DFT results

Crystal & Symmetry & Functional & Calculated E$_{gap}$ [eV] \\
\hline
Cu2HgSiTe2S2 & C2 & HSE06 & 1.01 \\
V$_{5}$Si$_{4}$ & Pnma & r2SCAN & 0.00 \\
Mn$_{2}$FeAl & Imm2 & r2SCAN & 0.00 \\
Pb$_{8}$ScIn$_{15}$O$_{40}$ & Cm & HSE06 & 1.70 \\